Simulation summary

lanthanum-doped ZrO2 in the polar Pca2_1 phase, La on 6.25% of cation sites with compensating V_O on 1.56% of O sites (in-plane lattice fixed to the polar phase's (001) plane at 0% biaxial strain, most stable orientation of this phase, one Zr30La2O63 special quasirandom structure) was studied in PBEsol (remark: not checked against measurements), where its computed electronic band gap (counting any defect levels) equals 3.39 eV.
Within HSE06 on r2SCAN+rVV10 geometries, h-BN-like ZnO with 8.33% Mn substitution on the cation sublattice, layers constrained to be planar (fully relaxed, single Zn44Mn4O48 SQS) (remark: this method missed its lab check; a structure has almost no gap, so the k-mesh may be too coarse) is found to have a computed electronic band gap (counting any defect levels) of 1.43 eV.
lithium- and tantalum-codoped wurtzite GaN, with 12.5% and 12.5% of cation sites occupied, respectively (fully relaxed, single Ga36Li6Ta6N48 SQS) was studied in r2SCAN (remark: the same calculation in HSE06 missed its lab check), where its computed electronic band gap (counting any defect levels) equals 0.77 eV.
a 3-layer stack of α-In2Se3-type In2S3 (fourfold side down) in AbBcA BaAcB AbBcA stacking (stacking listed bottom to top, anions in uppercase) was studied in rev-vdW-DF2 with spin-orbit coupling (remark: not checked against measurements; rough, as the gap is nearly or fully closed; a negative gap means that bands overlap), where its computed electronic band gap equals -0.04 eV.
Within HSE06, monoclinic (P21/c) Hf0.5Zr0.5O2 with Ta on 12.5% of the cation sites and N on 6.25% of the anion sites (stress-free, one quasi-random Hf14Zr14Ta4O60N4 cell) (remark: not checked against measurements) is found to have a computed electronic band gap (counting any defect levels) of 4.60 eV.
HfO2 in the orthorhombic Pbcn structure with 3.12% Ca and 6.25% Nb substitution on the cation sublattice (fully relaxed, single Hf29Nb2CaO64 SQS) was studied in HSE06 on r2SCAN+rVV10 geometries (remark: not checked against measurements), where its computed electronic band gap (counting any defect levels) equals 5.15 eV.
Within HSE06 on r2SCAN+rVV10 geometries, ZnO with 2.08% cation-site Zr doping compensated by 2.08% cation-site vacancies in the layered-hexagonal (h-BN-type) phase, layers held planar (fully relaxed, single Zn46ZrO48 SQS) (remark: this method missed its lab check) is found to have a computed electronic band gap (counting any defect levels) of 2.72 eV.
tetragonal (P42/nmc) HfO2 with N on 1.56% of the anion sites and F on 1.56% of the anion sites (stress-free, Hf32O62NF cell) was studied in HSE06 on r2SCAN+rVV10 geometries (remark: not checked against measurements), where its computed electronic band gap (counting any defect levels) equals 5.60 eV.
Within HSE06 on r2SCAN+rVV10 geometries, polar orthorhombic (Pca21) Hf0.5Zr0.5O2 with Mg on 6.25% of the cation sites and compensating vacancies on 3.12% of the O sites ((111) film at +2% biaxial strain, one quasi-random Hf15Zr15Mg2O62 cell, uniform polarization reversal through the tetragonal structure) (remark: the tetragonal structure is distorted) is found to have a computed electronic band gap (at the transition state) of 5.54 eV.
the orthorhombic antipolar polymorph of ZrO2 with Pbca symmetry (polar-phase (011) in-plane lattice, ε∥ = +2%, this phase in its lowest-energy epitaxial orientation) was studied in HSE06 on r2SCAN+rVV10 geometries (remark: not checked against measurements), where its computed electronic band gap equals 5.37 eV.
Li-Y co-doped h-BN-like ZnO (8.33% Li, 8.33% Y of cation sites), constrained to be planar (fully relaxed, single Zn40Li4Y4O48 SQS) was studied in HSE06 on r2SCAN+rVV10 geometries (remark: this method missed its lab check), where its computed electronic band gap (counting any defect levels) equals 2.63 eV.
Within HSE06 on r2SCAN+rVV10 geometries, a bilayer of GaSe-type Ga2SeTe (Se-Ga-Ga-Te from the bottom) on ZrSe2 in AbC BccB stacking (anion positions in capital letters, lowest plane first, strained to remove the lattice mismatch) (remark: not checked against measurements) is found to have a computed electronic band gap of 0.69 eV.
Within optB86b-vdW, a bilayer of GaSe-type GaInSe2 (Se-Ga-In-Se from the bottom) on GaSe-type GaInSe2 (Se-In-Ga-Se from the bottom) in AbbA CbbC stacking (stacking listed bottom to top, anions in uppercase) (remark: not checked against measurements) is found to have a computed electronic band gap of 0.98 eV.
Within rev-vdW-DF2, a bilayer of GaSe-type GaInSe2 (Se-In-Ga-Se from the bottom) on ZrSe2 in AbC BaaB stacking (anion positions in capital letters, lowest plane first, strained to remove the lattice mismatch) (remark: not checked against measurements) is found to have a computed electronic band gap of 0.58 eV.
non-polar orthorhombic (Pbcn) HfO2 (clamped to the polar phase's (101) plane at +3% biaxial strain, in its own lowest orientation) was studied in HSE06 on r2SCAN+rVV10 geometries (remark: not checked against measurements), where its computed electronic band gap equals 6.64 eV.
antipolar orthorhombic (Pbca) Hf0.5Zr0.5O2 co-doped with 6.25 cat.% Y and 6.25 cat.% Ta (in-plane lattice fixed to the polar phase's (001) plane at -2% biaxial strain, most stable orientation of this phase, one Hf14Zr14Y2Ta2O64 special quasirandom structure) was studied in HSE06 on r2SCAN+rVV10 geometries (remark: not checked against measurements), where its computed electronic band gap (counting any defect levels) equals 5.31 eV.
Within r2SCAN+rVV10, P21/c Hf0.25Zr0.75O2 with 6.25% of the cations replaced by Ca, charge-balanced by O vacancies at 3.12% site concentration (fully relaxed, single Zr23Hf7Ca2O62 SQS) (remark: not checked against measurements) is found to have a computed electronic band gap (counting any defect levels) of 4.09 eV.
P21/c HfO2 with 6.25% of the cations replaced by La, charge-balanced by O vacancies at 1.56% site concentration (in-plane lattice fixed to the polar phase's (001) plane at +2% biaxial strain, most stable orientation of this phase, one Hf30La2O63 special quasirandom structure) was studied in HSE06 on r2SCAN+rVV10 geometries (remark: not checked against measurements), where its computed electronic band gap (counting any defect levels) equals 5.06 eV.
P21/c ZrO2 with 12.5% of the cations replaced by Eu, charge-balanced by O vacancies at 3.12% site concentration (fully relaxed, single Zr28Eu4O62 SQS) was studied in PBEsol (remark: not checked against measurements; 4f levels left out), where its computed electronic band gap (counting any defect levels) equals 3.55 eV.
NaCl-type MgO with 4 B on Mg sites and 2 vacant Mg sites in 16 formula units (most stable ordering identified (Cm), optimized at zero stress) was studied in HSE06 on r2SCAN+rVV10 geometries (remark: not checked against measurements; the rock-salt cell is partly reconstructed), where its computed electronic band gap equals 6.23 eV.
Within HSE06 on r2SCAN+rVV10 geometries, monolayer PtS2 on a polar monolayer of CuBiP2S6 (√3×√3 on 1×1 cells, rotated by 30°, the polar layer strained to fit, the polar layer's dipole away from PtS2, which lies on its side without the Cu) (remark: not checked against measurements) is found to have a computed electronic band gap of 2.31 eV.
Within DD-PBE0 on r2SCAN+rVV10 geometries, an anatase cell of 16 TiO2 units with 2 Y and 1 Mo occupying Ti positions (most stable of the configurations tested, unstressed, P1 space group) (remark: not checked against measurements) is found to have a computed electronic band gap of 3.48 eV.
polar orthorhombic (Pca21) Hf0.5Zr0.5O2 with Y on 6.25% of the cation sites and P on 6.25% of the cation sites (stress-free, one quasi-random Hf14Zr14Y2P2O64 cell, lowest unconstrained path found for polarization reversal in 32 formula units) was studied in HSE06 on r2SCAN+rVV10 geometries, where its computed electronic band gap (at the transition state) equals 5.42 eV.
Within HSE06 on r2SCAN+rVV10 geometries, beryllium- and tin-codoped wurtzite AlN, with 12.5% and 12.5% of cation sites occupied, respectively (cell relaxed to zero stress, single Al36Be6Sn6N48 SQS, all units switched together via the layered hexagonal phase) is found to have a computed electronic band gap (at the transition state) of 2.65 eV.